With DFT-r2SCAN, we obtain for a regular Si-Si bond near the interface of SiO2 on Si0.75Ge0.25(001) strained to Si (1.5 Å into the Si0.75Ge0.25 from interface 1) (remark: one site in one model; one charge is only metastable; the same calculation in HSE06 missed its lab check) a thermodynamic charge transition level ε(+2/0) referenced to the Si0.75Ge0.25 valence band maximum of -1.05 eV.